| Formula | Case | Functional | Remark | Result |
|---|---|---|---|---|
| gallium zinc oxide (amorphous, 1 Ga per 1 Zn) | O atom (bonded to 2 Ga and 1 Zn at 1.83 to 2.04 Å), defect-free, quenched sample 7 | LAK on r2SCAN geometries | such values missed their lab check; a learned potential made the glass | quadrupole coupling C_Q of ¹⁷O 4.23 MHz |
| amorphous oxide with a metal composition of In:Ga:Zn = 1:4:1 | O atom (bonded to 1 In and 2 Ga; 2.32 Å from the defect) at interstitial H (charge +1; as a hydroxyl; nearest metals Ga at 2.3 Å, Ga at 2.6 Å, In at 2.7 Å, Zn at 3.0 Å and Ga at 3.2 Å) | HSE06 on r2SCAN geometries | such values missed their lab check; a learned potential made the glass; the sign means little, as η is near 1 | quadrupole coupling C_Q of ¹⁷O -4.99 MHz |
| gallium zinc oxide (amorphous, 5 Ga per 1 Zn) | O atom (neighbours Ga at 1.93 Å (which has 4 O), Ga at 1.95 Å (5 O), Ga at 1.95 Å (3 O), Zn at 2.37 Å (6 O); 2.67 Å from the defect) at an O vacancy (charge 0; the missing O was bonded to 3 Ga; nearest metals Ga at 1.5 Å, Ga at 1.6 Å, Ga at 2.8 Å, Ga at 3.1 Å and Ga at 3.7 Å) | LAK on r2SCAN geometries | such values missed their lab check; a learned potential made the glass | quadrupole coupling C_Q of ¹⁷O 2.36 MHz; field-gradient asymmetry η 0.50 |
| indium gallium oxide (amorphous, 1 In per 2 Ga) | O atom (bonded to 2 In and 2 Ga; 3.06 Å from the defect) at an O vacancy (charge +2; the missing O was bonded to 2 Ga; nearest metals Ga at 2.2 Å, Ga at 2.7 Å, Ga at 2.9 Å, In at 3.4 Å and In at 3.5 Å) | HSE06 on r2SCAN geometries | such values missed their lab check; a learned potential made the glass | quadrupole coupling C_Q of ¹⁷O 2.90 MHz |